Simulation summary

According to r²SCAN+rVV10, the reaction [C2H3O2]* + Mo(NtBu)2(NMe2)2 → NMe2* + [C2H3O2]Mo(NtBu)2(NMe2) (Mo(NtBu)2(NMe2)2 = bis(tert-butylimido)bis(dimethylamido)molybdenum) at a full inhibitor layer of acetic acid (bound by AcOH + OH* → C2H3O2* + H2O; 3.4 per nm²), less one molecule per cell, on amorphous SiO2 film surface with an areal OH density of 4.1/nm² (A = 1.45 nm² per cell) (remark: an unconfirmed saddle; one patch of a glass that a learned potential made; the slab has a lower form) has a Bader charge on the reacting Si atom in the transition state of 3.27 e, a Bader charge on the reacting O atom in the transition state of -1.33 e, a Bader charge on the reacting Mo atom in the transition state of 2.28 e and a Bader charge on the reacting N atom in the transition state of -1.43 e.